First-principles data

| Crystal | Symmetry | System | Method | Remark | Theoretical E_gap [eV] |
|---|---|---|---|---|---|
| KNa₃Nb₄O₁₂ | Im-3m | - | GGA-PBEsol | - | 1.6 |
| InBi (010) | Pmmn | 8.5 Å thin film | HSE | - | 0.0 |
| Hf₂Cu₂GeSiBi₂ | P-4m2 | - | GGA-PBEsol | - | 0.0 |
| SnGe₄C (100) | I-4m2 | 3.8 Å film with H-terminated surfaces | GGA-PBEsol | doubtful: the gap is so narrow that the bands may be crossed or inverted | 0.1 |
| Sn₄GeTe₅ (11-20) | R-3m | 8.8 Å thin film | HSE | - | 0.7 |
| CsAuC₂ (110) | P4/mmm | 10.0 Å thin film | r²SCAN | - | 2.0 |
| Ge₃AsP₂ | C2/m | nanosheet, 1-layer slab | HSE06+D3(BJ) | - | 2.4 |
| Pt₃Al (311) | Pm-3m | 7.0 Å thin film | r²SCAN | - | 0.0 |
| Ge₂SeO₃ | P2₁ | - | evGW@r2SCAN | - | 5.4 |
| TiCu2 | Cmcm | - | HSEsol | - | 0.0 |
| KAuCdS₂ (010) | P2/c | 16.0 Å thin film | HISS | - | 3.4 |
| In₆TeS₂Se₃ | Cm | nanosheet, 1-layer slab | HISS | - | 2.6 |
| HfTiNi₂Si₂ (11-20) | R3m | 4.0 Å thin film | LDA | doubtful: the gap is so narrow that the bands may be crossed or inverted | 0.1 |
| ZrNbMn₄ (10-10) | P-3m1 | 12.5 Å thin film | HSE | - | 0.0 |
| HoTlS₂ | R-3m | - | HSE | not the ground state; doubtful | 1.9 |
| GdB2 | - | (11-20) film, about 8 Å thick | GGA-PBEsol | - | 0.0 |